First-principles data

Calculations on an isolated slab with 6 metal-atom layers built from bulk ferroelectric Pca21 Hf0.5Zr0.5O2 in the (001) orientation (polar axis c, Hf and Zr in alternate planes, 1×2 cell, with 2 × (OH⁻ added on the positive face and H⁺ added on the negative face), doped with 1 La for Hf and 1 F for O per 53 Å² cell, dopants in the outermost cation layer at the polarization's positive face) with LDA on r2SCAN+rVV10 geometries (remark: not checked against measurements; sensitive to the arrangement of H) yield a vacuum-level step change ΔΔE_vac (doped minus undoped, positive minus negative side of the polarisation) of 0.10 eV. Calculations on a free-standing (101) film of 6 cation layers cut from tetragonal (P42/nmc) ZrO2 (indexed on a 3.6 × 3.6 × 5.2 Å cell, with 2 H2O taken up on each face, doped with 2 Gd for Zr and 1 O vacancy per 45 Å² cell, dopants in the second cation layer) with r2SCAN+rVV10 (remark: not checked against measurements; includes a lasting rearrangement of the host; sensitive to the arrangement of H) yield a ΔE_vac(doped) − ΔE_vac(undoped) with ΔE_vac taken as dopant-side face minus far face of -0.76 eV.